Computed values

According to r2SCAN meta-GGA, Cs2PbZn2Se4 (space group C2/m) has a hole conductivity effective mass (directional harmonic mean) of 1.069 mₑ, a shear modulus (VRH average) of 15.82 GPa, a VRH-averaged elastic modulus E of 39.66 GPa, a ν (Hill average) of 0.254 and a longitudinal wave speed cL in a polycrystal of 2.961 km s⁻¹.

According to TASK, Mg8Te7O (space group P3m1) (remark: doubtful) has a hole conductivity effective mass (directional harmonic mean) of 0.715 mₑ.

According to OFR2, CaAg2TiS4 (space group I-4) has a hole conductivity effective mass (directional harmonic mean) of 1.239 mₑ.

According to GGA-PBEsol, Ga2Al5P4As3 (space group R3m) has a hole conductivity effective mass (directional harmonic mean) of 0.267 mₑ.

At the HISS level, Ag2CdSiSeTe3 (space group Cm) (remark: doubtful) shows a hole conductivity effective mass (directional harmonic mean) of 0.307 mₑ.

According to r²SCAN+rVV10, K2NaInI4 (space group P2/m) has a hole conductivity effective mass (directional harmonic mean) of 1.128 mₑ.

According to GGA-PBEsol, SrSbPO6 (space group P312) (remark: doubtful) has a hole conductivity effective mass (directional harmonic mean) of 4.789 mₑ.

According to HISS, CdHg3Te3Se (space group Cm) has a hole conductivity effective mass (directional harmonic mean) of 0.106 mₑ and an excess enthalpy over a mechanical mixture of I-42m CdHg3Se4 and I-42m CdHg3Te4 of 7.349 meV/atom.

According to GGA-PBEsol, Lu2Al2GaN5 (space group R-3m) has a hole conductivity effective mass (directional harmonic mean) of 0.500 mₑ, a shear modulus (VRH average) of 113.3 GPa, a VRH-averaged elastic modulus E of 288.8 GPa, a C11 of 403.6 GPa and a C12 of 138.5 GPa.

According to r2SCAN meta-GGA, Cu2InAlTe4 (space group I-4) has a hole conductivity effective mass (directional harmonic mean) of 0.227 mₑ.

At the r2SCAN meta-GGA level, RbK3Ag4Se4 (space group I4mm) (remark: doubtful) shows a hole conductivity effective mass (directional harmonic mean) of 0.507 mₑ.

According to GGA-PBEsol, Sc2HfO5 (space group Cmcm) has a hole conductivity effective mass (directional harmonic mean) of 1.559 mₑ, a shear modulus (VRH average) of 65.55 GPa, a VRH-averaged elastic modulus E of 173.9 GPa, a ν (Hill average) of 0.326 and a longitudinal wave speed cL in a polycrystal of 6.828 km s⁻¹.

At the LAK level, Ag2ZnSnS3Se (space group Cm) (remark: doubtful) shows a hole conductivity effective mass (directional harmonic mean) of 0.428 mₑ.

According to GGA-PBEsol, RbKSe5 (space group Cm) has a hole conductivity effective mass (directional harmonic mean) of 0.439 mₑ, a shear modulus (VRH average) of 10.79 GPa, a VRH-averaged elastic modulus E of 27.38 GPa, a ν (Hill average) of 0.269 and a longitudinal wave speed cL in a polycrystal of 2.825 km s⁻¹.

According to DFT-LDA, RbInO2 (space group R-3m) (remark: doubtful) has a hole conductivity effective mass (directional harmonic mean) of 1.324 mₑ.

According to GGA-PBEsol, Cd3MgS2Se2 (space group R3m) has a hole conductivity effective mass (directional harmonic mean) of 0.316 mₑ, a shear modulus (VRH average) of 16.37 GPa, a VRH-averaged elastic modulus E of 44.68 GPa, a C11 of 82.59 GPa and a C12 of 44.08 GPa.